Calculated properties

- AlN (aluminium nitride), Hf_Al-Sc_Al complex, charge -1, spin 1, about Cs symmetry, nucleus: Al with 4 N at 1.80 to 1.91 Å, 3.2 Å from the atom with the most spin, mean of 2 alike: HSE06 ²⁷Al quadrupolar coupling constant -4.58 MHz, EFG asymmetry parameter η 0.87, net unpaired spin inside the atomic Voronoi polyhedron 0.014 electrons, integrated s spin density inside the atomic PAW sphere 0.003 electrons, p-orbital spin population in the atom's PAW sphere 0.004 electrons, d-orbital spin population in the atom's PAW sphere 0.002 electrons
- theta-aluminium oxide, Mg_Al-V_Al complex, charge -1, spin 3/2, on the Al site with 4 O at a mean 1.77 Å and the Al site with 6 O at a mean 1.93 Å, about Cs symmetry, nucleus: Al with 6 O at 1.85 to 1.95 Å, part of the defect, 3.6 Å from the atom with the most spin: DD-PBE0 on HSE06 geometries (remark: the ground state is unsure) ²⁷Al quadrupolar coupling constant 3.40 MHz, net unpaired spin inside the atomic Voronoi polyhedron -0.002 electrons